Computed values

Ag2VO2(PO4) [C2/m]
functional: r2SCAN meta-GGA
E(VB) − E(VB−1): 0.09 eV

zincblende CdTe [No. 216]
functional: r²SCAN+rVV10
E(VB) − E(VB−1): 0.00 eV

Na4HgAs2 [No. 166]
functional: r²SCAN+rVV10
E(VB) − E(VB−1): 0.00 eV

BaScF5 [No. 71]
functional: r2SCAN meta-GGA
E(VB) − E(VB−1): 0.00 eV

SiBPN4 [R3]
functional: r2SCAN meta-GGA
E(VB) − E(VB−1): 0.65 eV

Bi2InRhO6 [No. 14]
functional: r2SCAN meta-GGA
E(VB) − E(VB−1): 0.00 eV

SrAuScS3 [No. 62]
functional: r2SCAN meta-GGA
E(VB) − E(VB−1): 0.00 eV

Fr5PaO5 [C2/m]
functional: r²SCAN+rVV10
E(VB) − E(VB−1): 0.02 eV

CuAlTe2 [No. 122]
functional: r²SCAN+rVV10
E(VB) − E(VB−1): 0.00 eV

BaPdThSe3 [Cmcm]
functional: r²SCAN+rVV10
E(VB) − E(VB−1): 0.21 eV

PbAlAtO6 [No. 149]
functional: r2SCAN meta-GGA
E(VB) − E(VB−1): 1.35 eV

Li2TaSbO6 [No. 146]
functional: r2SCAN meta-GGA
E(VB) − E(VB−1): 0.00 eV

RaScAtO6 [P312]
functional: r2SCAN meta-GGA
E(VB) − E(VB−1): 0.15 eV

AgCuTiTe3 [No. 12]
functional: r²SCAN+rVV10
E(VB) − E(VB−1): 0.00 eV

NiInPaS3 [Cmcm]
functional: r2SCAN meta-GGA
E(VB) − E(VB−1): 0.00 eV

LuBi2O4I [No. 123]
functional: r2SCAN meta-GGA
E(VB) − E(VB−1): 0.22 eV